First-principles data

compound & space group & method & remark & result \\
\hline
H₁₂O₃Si₄ & P1, No. 1 & r2SCAN+rVV10 & - & magnetic moment per atom 0.0 μ_B/atom \\
manganese chromium fluoride MnCrF₄ & I4₁md, No. 109 & r²SCAN & - & computed minimum direct band gap 1.18 eV \\
Yb2CH2 & P-3m1 & GGA-PBEsol & - & Hubbard-I f-to-conduction-band excitation energy 5.2 eV \\
GeSiTe₃ & F-43m, No. 216 & GGA-PBE & - & magnetic moment per atom 0.0 μ_B/atom \\
BrIrSe₂ & P2₁/c, No. 14 & r2SCAN+D4 & - & magnetic moment per atom 0.0 μ_B/atom \\
rubidium gold telluride RbAuTe & P2₁3, No. 198 & r2SCAN+rVV10 & - & density 6.72 g cm⁻³; formation energy ΔE_cp relative to the most competing phases 90 meV atom⁻¹; cohesive energy of the solid 3.03 eV per atom \\
RbVF4 & P4/mbm & r²SCAN & the magnetic order is undecided & magnetic moment per atom 0.3 μ_B/atom \\
KAu3Sn2 & C2/c & r²SCAN & - & magnetic moment per atom 0.0 μ_B/atom \\
cesium silver chloride CsAgCl₃ & I4/mcm, No. 140 & r2SCAN+rVV10 & - & magnetic moment per atom 0.0 μ_B/atom \\
Mg-Ti-Rh-Pd compound MgTi₂Rh₄Pd₅ & P4/mmm, No. 123 & r²SCAN & - & density 10.14 g cm⁻³; formation energy ΔE_cp relative to the most competing phases 9 meV atom⁻¹; cohesive energy of the solid 5.05 eV per atom; density of states at the Fermi level 0.62 per eV per atom \\
Hf-Zr-Ti compound Hf₄ZrTi & P-6m2, No. 187 & r²SCAN & - & V/N 21 Å³/atom \\
FHoTe & R-3m, No. 166 & r2SCAN+rVV10 & - & V/N 25 Å³/atom \\
magnesium manganese oxide MgMn₄O₈ & Cm, No. 8 & r2SCAN+U & - & density 4.59 g cm⁻³; formation energy ΔE_cp relative to the most competing phases 5 meV atom⁻¹ \\
thallium copper iron oxide Tl₄Cu₂Fe₄O₉ & C2, No. 5 & r²SCAN & - & density 6.93 g cm⁻³; cohesive energy of the solid 4.37 eV per atom \\
O₄SiVZn & Imma, No. 74 & r²SCAN & - & density 5.05 g cm⁻³; formation energy ΔE_cp relative to the most competing phases 108 meV atom⁻¹; cohesive energy of the solid 5.55 eV per atom \\
iron aluminum oxide Fe₅Al₃O₁₂ & Pc, No. 7 & r²SCAN & - & E_form -2.2 eV per atom \\